Computed values

Q: What does PET-MAD-S 1.6 (machine-learned potential) give for ScHfGa in P4/nmm?
A: The stiffness matrix element C44 is 20.13 GPa, the Poisson's ratio (Voigt–Reuss–Hill average) is 0.323, the v_L (polycrystal) is 3.895 km/s, the transverse acoustic velocity v_T in polycrystalline form is 1.992 km/s and the elastic Debye temperature θ_D is 240.2 K.

Task: estimate the r2SCAN result for MgZrIrAl in No. 216.
Answer: stiffness matrix element C44 102.7 GPa, Poisson's ratio (Voigt–Reuss–Hill average) 0.305, v_L (polycrystal) 5.366 km/s, transverse acoustic velocity v_T in polycrystalline form 2.843 km/s and elastic Debye temperature θ_D 371.4 K

Q: What does MACE-MPA-0 (machine-learned potential) give for Ag5CuO2Te in No. 123?
A: The stiffness matrix element C44 is 0.79 GPa and the Poisson's ratio (Voigt–Reuss–Hill average) is 0.461.

Task: estimate the GFN1-xTB (tight binding) result for Ti4N3 in No. 139.
Answer: stiffness matrix element C44 85.75 GPa, Poisson's ratio (Voigt–Reuss–Hill average) 0.349, v_L (polycrystal) 7.634 km/s, transverse acoustic velocity v_T in polycrystalline form 3.673 km/s and elastic Debye temperature θ_D 561.4 K

Q: What does PET-OMat-S (machine-learned potential) give for TiPt5P in No. 123?
A: The stiffness matrix element C44 is 60.58 GPa, the Poisson's ratio (Voigt–Reuss–Hill average) is 0.350, the v_L (polycrystal) is 4.359 km/s, the transverse acoustic velocity v_T in polycrystalline form is 2.091 km/s and the elastic Debye temperature θ_D is 281.0 K.

Task: estimate the MACE-MPA-0 (machine-learned potential) result for AgCS3 in R-3c (remark: doubtful: it relaxed to a cell whose proportions differ from the given one's by over 8%).
Answer: stiffness matrix element C44 6.65 GPa, Poisson's ratio (Voigt–Reuss–Hill average) 0.416, v_L (polycrystal) 3.848 km/s, transverse acoustic velocity v_T in polycrystalline form 1.462 km/s and elastic Debye temperature θ_D 183.9 K

Q: What does MACE-MPA-0 (machine-learned potential) give for ordered TaRhGa0.5Al0.5 in No. 187?
A: The stiffness matrix element C44 is 31.64 GPa, the Poisson's ratio (Voigt–Reuss–Hill average) is 0.384, the v_L (polycrystal) is 4.872 km/s, the transverse acoustic velocity v_T in polycrystalline form is 2.114 km/s and the elastic Debye temperature θ_D is 285.5 K.

Task: estimate the MACE-MPA-0 (machine-learned potential) result for DyCuNiGe2 in No. 119.
Answer: stiffness matrix element C44 56.59 GPa, Poisson's ratio (Voigt–Reuss–Hill average) 0.310, v_L (polycrystal) 4.535 km/s, transverse acoustic velocity v_T in polycrystalline form 2.381 km/s and elastic Debye temperature θ_D 311.2 K

Q: What does HISS give for Ir3Ge in No. 221?
A: The stiffness matrix element C44 is 167.6 GPa, the Poisson's ratio (Voigt–Reuss–Hill average) is 0.356, the v_L (polycrystal) is 4.919 km/s, the transverse acoustic velocity v_T in polycrystalline form is 2.327 km/s and the elastic Debye temperature θ_D is 323.8 K.

Task: estimate the MACE-MPA-0 (machine-learned potential) result for CsBe4P3 in No. 123.
Answer: stiffness matrix element C44 36.24 GPa, Poisson's ratio (Voigt–Reuss–Hill average) 0.235, v_L (polycrystal) 5.848 km/s, transverse acoustic velocity v_T in polycrystalline form 3.443 km/s and elastic Debye temperature θ_D 441.8 K

Q: What does MACE-MPA-0 (machine-learned potential) give for ordered In0.5Ga0.5BN2 in No. 121?
A: The stiffness matrix element C44 is 122.3 GPa, the Poisson's ratio (Voigt–Reuss–Hill average) is 0.287, the hardness (Vickers, empirical estimate) is 16.40 GPa, the v_L (polycrystal) is 7.897 km/s, the transverse acoustic velocity v_T in polycrystalline form is 4.316 km/s and the elastic Debye temperature θ_D is 680.5 K.

Q: What does PET-OMat-S (machine-learned potential) give for Y2Al3BN6 in R3?
A: The stiffness matrix element C44 is 25.96 GPa, the Poisson's ratio (Voigt–Reuss–Hill average) is 0.350, the v_L (polycrystal) is 7.009 km/s, the transverse acoustic velocity v_T in polycrystalline form is 3.364 km/s and the elastic Debye temperature θ_D is 480.2 K.

Task: estimate the MACE-MPA-0 (machine-learned potential) result for YSc4Ni5 in No. 123.
Answer: stiffness matrix element C44 34.19 GPa, Poisson's ratio (Voigt–Reuss–Hill average) 0.321, v_L (polycrystal) 5.287 km/s, transverse acoustic velocity v_T in polycrystalline form 2.717 km/s and elastic Debye temperature θ_D 354.6 K

Task: estimate the MACE-MPA-0 (machine-learned potential) result for ordered Pb3Mo0.5W1.5O9 in No. 146.
Answer: stiffness matrix element C44 4.66 GPa, Poisson's ratio (Voigt–Reuss–Hill average) 0.426, v_L (polycrystal) 2.570 km/s, transverse acoustic velocity v_T in polycrystalline form 0.921 km/s and elastic Debye temperature θ_D 119.7 K

Q: What does SevenNet-l3i5 (machine-learned potential) give for Cs2LiRhF6 in No. 164?
A: The stiffness matrix element C44 is 0.75 GPa, the Poisson's ratio (Voigt–Reuss–Hill average) is 0.383, the v_L (polycrystal) is 2.476 km/s, the transverse acoustic velocity v_T in polycrystalline form is 1.077 km/s and the elastic Debye temperature θ_D is 137.2 K.

Q: What does PBEsol give for Nb3ZnIn2 in P4/mmm?
A: The stiffness matrix element C44 is 94.87 GPa, the Poisson's ratio (Voigt–Reuss–Hill average) is 0.324, the v_L (polycrystal) is 5.062 km/s, the transverse acoustic velocity v_T in polycrystalline form is 2.584 km/s and the elastic Debye temperature θ_D is 330.4 K.

Task: estimate the HSE06 result for BaCdO2 in No. 123.
Answer: stiffness matrix element C44 47.37 GPa, Poisson's ratio (Voigt–Reuss–Hill average) 0.291, v_L (polycrystal) 4.763 km/s, transverse acoustic velocity v_T in polycrystalline form 2.584 km/s and elastic Debye temperature θ_D 331.6 K

Q: What does MACE-MPA-0 (machine-learned potential) give for YbAg2P2 in No. 164 (lattice parameters set to YbZn2P2 values)?
A: The stiffness matrix element C44 is 40.14 GPa, the Poisson's ratio (Voigt–Reuss–Hill average) is 0.356, the v_L (polycrystal) is 4.252 km/s, the transverse acoustic velocity v_T in polycrystalline form is 2.010 km/s and the elastic Debye temperature θ_D is 252.5 K.

Q: What does SevenNet-l3i5 (machine-learned potential) give for Ni4N3 in No. 139?
A: The stiffness matrix element C44 is 36.30 GPa, the Poisson's ratio (Voigt–Reuss–Hill average) is 0.408, the v_L (polycrystal) is 6.129 km/s, the transverse acoustic velocity v_T in polycrystalline form is 2.414 km/s and the elastic Debye temperature θ_D is 392.3 K.

Q: What does Stillinger-Weber (force field) give for HgZn3Se4 in P-4m2?
A: The stiffness matrix element C44 is 26.40 GPa, the Poisson's ratio (Voigt–Reuss–Hill average) is 0.322, the v_L (polycrystal) is 3.892 km/s, the transverse acoustic velocity v_T in polycrystalline form is 1.996 km/s and the elastic Debye temperature θ_D is 230.6 K.

Q: What does r2SCAN give for CaLi in Pm-3m?
A: The stiffness matrix element C44 is 11.27 GPa, the Poisson's ratio (Voigt–Reuss–Hill average) is 0.270, the v_L (polycrystal) is 4.844 km/s, the transverse acoustic velocity v_T in polycrystalline form is 2.719 km/s and the elastic Debye temperature θ_D is 283.4 K.

Q: What does PET-OMat-S (machine-learned potential) give for Cu5AgP in No. 123?
A: The stiffness matrix element C44 is 31.46 GPa, the Poisson's ratio (Voigt–Reuss–Hill average) is 0.379, the v_L (polycrystal) is 4.481 km/s, the transverse acoustic velocity v_T in polycrystalline form is 1.977 km/s and the elastic Debye temperature θ_D is 278.8 K.

Task: estimate the PBEsol result for RbKZnTe in No. 216 (lattice parameters set to RbKHgTe values).
Answer: stiffness matrix element C44 11.69 GPa, Poisson's ratio (Voigt–Reuss–Hill average) 0.253, v_L (polycrystal) 2.671 km/s, transverse acoustic velocity v_T in polycrystalline form 1.536 km/s and elastic Debye temperature θ_D 153.9 K

Q: What does PET-MAD-S 1.6 (machine-learned potential) give for InGa5AsBi5 in No. 156?
A: The stiffness matrix element C44 is 22.56 GPa, the Poisson's ratio (Voigt–Reuss–Hill average) is 0.262, the v_L (polycrystal) is 3.349 km/s, the transverse acoustic velocity v_T in polycrystalline form is 1.903 km/s and the elastic Debye temperature θ_D is 199.6 K.

Q: What does PET-MAD-S 1.6 (machine-learned potential) give for MgCd2ZnTe4 in P-42m?
A: The stiffness matrix element C44 is 22.35 GPa, the Poisson's ratio (Voigt–Reuss–Hill average) is 0.324, the v_L (polycrystal) is 3.432 km/s, the transverse acoustic velocity v_T in polycrystalline form is 1.752 km/s and the elastic Debye temperature θ_D is 182.2 K.

Q: What does MACE-MPA-0 (machine-learned potential) give for TiBi2ScO6 in No. 146 (lattice parameters set to TiBi2FeO6 values)?
A: The stiffness matrix element C44 is 41.26 GPa, the Poisson's ratio (Voigt–Reuss–Hill average) is 0.308, the v_L (polycrystal) is 4.601 km/s, the transverse acoustic velocity v_T in polycrystalline form is 2.423 km/s and the elastic Debye temperature θ_D is 340.9 K.

Task: estimate the PBEsol result for ordered Mg0.5Zn0.5Se in No. 187.
Answer: stiffness matrix element C44 23.78 GPa, Poisson's ratio (Voigt–Reuss–Hill average) 0.360, v_L (polycrystal) 4.250 km/s, transverse acoustic velocity v_T in polycrystalline form 1.986 km/s and elastic Debye temperature θ_D 233.5 K

Task: estimate the MACE-MPA-0 (machine-learned potential) result for ZrNbGe in I4/mmm.
Answer: stiffness matrix element C44 90.29 GPa and Poisson's ratio (Voigt–Reuss–Hill average) 0.291

Task: estimate the PET-OMat-S (machine-learned potential) result for Ti3Nb4N7 in R-3m.
Answer: stiffness matrix element C44 162.3 GPa, Poisson's ratio (Voigt–Reuss–Hill average) 0.314, v_L (polycrystal) 7.859 km/s, transverse acoustic velocity v_T in polycrystalline form 4.092 km/s and elastic Debye temperature θ_D 624.0 K

Task: estimate the PET-OMAD-S (machine-learned potential) result for Ti8PdAuZn2 in No. 139.
Answer: stiffness matrix element C44 90.30 GPa, Poisson's ratio (Voigt–Reuss–Hill average) 0.354, v_L (polycrystal) 4.936 km/s, transverse acoustic velocity v_T in polycrystalline form 2.347 km/s and elastic Debye temperature θ_D 312.6 K

Task: estimate the PET-OMat-S+D3(BJ) (machine-learned potential) result for ordered In0.75Ga0.25Te0.5Se0.5 in No. 160.
Answer: stiffness matrix element C44 9.63 GPa and Poisson's ratio (Voigt–Reuss–Hill average) 0.280

Q: What does MEAM (force field) give for Fe7Al2 in No. 164?
A: The stiffness matrix element C44 is 69.01 GPa, the Poisson's ratio (Voigt–Reuss–Hill average) is 0.277, the v_L (polycrystal) is 6.108 km/s, the transverse acoustic velocity v_T in polycrystalline form is 3.395 km/s and the elastic Debye temperature θ_D is 492.0 K.